1. YVO$_{3}$ (space group Pnma), (100) surface, 8.4 Å slab: GGA-PBEsol density of states within about 0.2 eV of the Fermi energy 0.505 states/eV per atom, spin polarisation in the vicinity of the Fermi level 99.98 %, maximum local spin moment 1.514 Bohr magnetons
2. Fe$_{8}$Si (space group I4/mmm), (101) surface, 9.3 Å slab: GGA-PBEsol density of states within about 0.2 eV of the Fermi energy 1.026 states/eV per atom, spin polarisation in the vicinity of the Fermi level -22.65 %, maximum local spin moment 2.706 Bohr magnetons
3. TiIr, (010) film, about 8 Å thick ({110} on the underlying tetragonal axes), with Ni for the outermost Ir: r²SCAN density of states within about 0.2 eV of the Fermi energy 1.397 states/eV per atom
4. YHfSb (space group P4/nmm): LDA density of states within about 0.2 eV of the Fermi energy 0.815 states/eV per atom
5. Zr$_{2}$NbRh (space group P4/mmm), (110) surface, 11.6 Å slab: GGA-PBEsol density of states within about 0.2 eV of the Fermi energy 1.169 states/eV per atom
6. Y$_{3}$CoTe (space group P2$_{1}$/m), (110) surface, 6.9 Å slab: vdW-DF2 density of states within about 0.2 eV of the Fermi energy 1.128 states/eV per atom
7. Zr$_{6}$AuAg (space group I4/mmm): r2SCAN+D3(BJ) density of states within about 0.2 eV of the Fermi energy 0.745 states/eV per atom
8. Fe$_{5}$WSi$_{4}$ (space group P4/mmm), (110) surface, 7.7 Å slab: r²SCAN density of states within about 0.2 eV of the Fermi energy 0.601 states/eV per atom
9. EuCd2Sb2 (space group P-3m1), (10-11) surface, 10.7 Å film: LDA density of states within about 0.2 eV of the Fermi energy 0.385 states/eV per atom, spin polarisation in the vicinity of the Fermi level 91.96 %, maximum local spin moment 6.790 Bohr magnetons
10. L10 FeNi (space group P4/mmm), (110) surface, 7.0 Å film: mBEEF density of states within about 0.2 eV of the Fermi energy 0.888 states/eV per atom, spin polarisation in the vicinity of the Fermi level -68.54 %, maximum local spin moment 3.095 Bohr magnetons
11. Mn2Fe3Pt2Ni3 (space group P4mm), (110) surface, 3.7 Å film: HSEsol (remark: not the ground state) density of states within about 0.2 eV of the Fermi energy 0.260 states/eV per atom, maximum local spin moment 4.525 Bohr magnetons
12. Pb8Te, (001) film, about 10 Å thick, with Sn for the outermost Pb: SG4 density of states within about 0.2 eV of the Fermi energy 0.520 states/eV per atom
13. Zr2Ge (space group I4/mmm), (100) surface, 3.9 Å film: HSE density of states within about 0.2 eV of the Fermi energy 0.929 states/eV per atom
14. Sc$_{2}$BiSe (space group R$\bar{3}$m), (10$\bar{1}$0) surface, 6.9 Å slab: r2SCAN+D3(BJ) density of states within about 0.2 eV of the Fermi energy 0.693 states/eV per atom
15. Ti$_{2}$In$_{2}$N (space group R$\bar{3}$m), (10$\bar{1}$1) surface, 5.4 Å slab: LDA density of states within about 0.2 eV of the Fermi energy 0.952 states/eV per atom
16. MgCoGa$_{2}$, slab model of the (010) surface, around 7 Å in thickness, indices relative to the ordered structure's axes: GGA-PBEsol density of states within about 0.2 eV of the Fermi energy 0.649 states/eV per atom
17. WCo$_{4}$Al (space group P$\bar{3}$m1), (10$\bar{1}$0) surface, 12.0 Å slab: r2SCAN+rVV10 density of states within about 0.2 eV of the Fermi energy 0.837 states/eV per atom, spin polarisation in the vicinity of the Fermi level -36.05 %, maximum local spin moment 1.970 Bohr magnetons
18. Ru$_{2}$NiCu (space group P4/mmm), (110) surface, 5.4 Å slab: r²SCAN density of states within about 0.2 eV of the Fermi energy 1.496 states/eV per atom
19. Ti$_{2}$NbMo$_{3}$ (space group Amm2), (010) surface, 6.5 Å slab: r2SCAN+SOC density of states within about 0.2 eV of the Fermi energy 1.263 states/eV per atom
20. TiCoGe, slab model of the (10$\bar{1}$0) surface, around 10 Å in thickness, indices relative to the ordered structure's axes: LDA density of states within about 0.2 eV of the Fermi energy 1.106 states/eV per atom
21. SrMgCu$_{2}$Zn$_{2}$ (space group P$\bar{3}$m1), (11$\bar{2}$0) surface, 4.3 Å slab: HSE (remark: doubtful) density of states within about 0.2 eV of the Fermi energy 0.505 states/eV per atom
22. Pd$_{2}$AuZn (space group Fm$\bar{3}$m), (110) surface, 4.4 Å slab: HSE density of states within about 0.2 eV of the Fermi energy 0.211 states/eV per atom
23. Cu$_{5}$In (space group P$\bar{6}$2m), (10$\bar{1}$0) surface, 15.9 Å slab: HISS density of states within about 0.2 eV of the Fermi energy 0.232 states/eV per atom
24. TaAlN2 (space group P3m1), (11-20) surface, 7.8 Å film: HSE density of states within about 0.2 eV of the Fermi energy 0.246 states/eV per atom
25. La2GaAl2Ge (space group P-6m2), (11-20) surface, 6.5 Å film: r²SCAN density of states within about 0.2 eV of the Fermi energy 0.778 states/eV per atom
26. WCo (space group R$\bar{3}$m), (10$\bar{1}$0) surface, 5.4 Å slab: GGA-PBEsol density of states within about 0.2 eV of the Fermi energy 1.176 states/eV per atom, spin polarisation in the vicinity of the Fermi level -14.15 %, maximum local spin moment 0.907 Bohr magnetons
27. Fe2PdNi2 (space group P4/mbm): GGA-PBEsol density of states within about 0.2 eV of the Fermi energy 0.730 states/eV per atom, spin polarisation in the vicinity of the Fermi level -58.09 %, maximum local spin moment 2.796 Bohr magnetons
28. FeCo$_{4}$Ge, slab model of the (100) surface, thickness ≈ 15 Å, indices referred to the ordered cell, Ni substituted for the outermost Co: HISS (remark: doubtful: the cells may be in different spin or electronic states, so their differences needn't come from the stated change) density of states within about 0.2 eV of the Fermi energy 0.119 states/eV per atom, spin polarisation in the vicinity of the Fermi level 79.79 %, maximum local spin moment 3.161 Bohr magnetons
29. lanthanum antimonide (space group P4/mmm), (110) surface, 17.5 Å slab: MGGAC (remark: doubtful) density of states within about 0.2 eV of the Fermi energy 0.400 states/eV per atom
30. NbSiSb (space group P4/nmm), (100) surface, 9.1 Å film: r²SCAN density of states within about 0.2 eV of the Fermi energy 0.500 states/eV per atom
31. YRh2Zn4 (space group P42/mnm), (001) surface, 10.3 Å film: GGA-PBEsol density of states within about 0.2 eV of the Fermi energy 0.455 states/eV per atom
32. MgScGa (space group P-62m): GGA-PBEsol density of states within about 0.2 eV of the Fermi energy 0.265 states/eV per atom, Voigt–Reuss–Hill shear modulus 53.74 GPa, VRH Young's modulus 128.2 GPa, C11 129.5 GPa, C12 32.69 GPa, C13 44.71 GPa